Computed values

compound  symmetry  case  theory  remark  substitution energy [eV]
stannite Cu₂HgGeS₄  I-42m  vanadium-for-mercury substitution, 1 in 5  r²SCAN+D3(BJ)-ATM  doubtful: the run may have ended in a false, metastable or unconverged electronic or spin state  -0.95
tetragonal Ru₂Al₃  I4/mmm  point defect Pt_Ru, 1 in 10  PBEsol  -  -0.91
hexagonal Sc₅Ge₃  P6₃/mcm  point defect Ru_Ge, 1 in 12  HSE06  -  1.31
monoclinic Zr₆C₅  C2/m  point defect N_C (site 1 of 3), 1 in 15  PBEsol  -  -2.23
hexagonal Mn₃GeSn₂  P6/mmm  point defect Sb_Sn, 1 in 12  r2SCAN  -  0.03
CuC4NH3I  P-1  Au substituting for Cu, 1 in 4  rev-vdW-DF2  -  0.77
triclinic Cd₁₀SSe₅Te₄  P1  point defect I_Te (site 1 of 4), 1 in 8  PBEsol  -  0.09
monoclinic La₂Pt₂Ge₃  P2₁/m  point defect Y_La (9-fold site), 1 in 8  r²SCAN-L  doubtful: it includes the strain energy of another functional's geometry  0.61
monoclinic Pb₄Sn₃Se₂Te₅  Cm  point defect Sb_Pb (site 4 of 4), 1 in 12  PET-OMAD-S (machine-learned potential)  -  0.74
rhombohedral CaIn₂As₂O₇  R32  point defect Bi_As, 1 in 6  r2SCAN  -  0.18
chalcopyrite CuBS₂  -  point defect Fe_Cu, 1 in 8  PBEsol  -  0.94
tetragonal Rb₂TeCl₂Br₄  I4/m  point defect Sb_Te, 1 in 4  HSE06  -  -0.69
orthorhombic MnAu₂  Pnma  point defect Zn_Mn, 1 in 8  r2SCAN  doubtful: it includes the strain energy of another functional's geometry  0.18
tetragonal La₂PdAgSb₄  P-4m2  point defect Cd_Pd, 1 in 4  PET-OMAD-S (machine-learned potential)  -  0.67
orthorhombic Ge₃Si₃C₄  Imm2  point defect In_Ge (site 1 of 3), 1 in 15  rMS-RPBEl  doubtful: it includes the strain energy of another functional's geometry  0.64
Mg2RuGa  P63/mmc  Mn substituting for Ru, 1 in 8  AM05  doubtful: it includes the strain energy of another functional's geometry  1.27